Computed values

Compound	Method	Remark	Distance to the nearest V atom (at the easiest hop's saddle) [Å]	Height above the clean surface's outermost atom (at the easiest hop's saddle) [Å]	Bader charge (at the easiest hop's saddle) [e]	Magnitude of its Hirshfeld spin moment (at the easiest hop's saddle) [μB]
a single Mn adatom on V(110)	GGA-PBEsol	functionals disagree on its spin	2.30	1.79	-0.21	3.33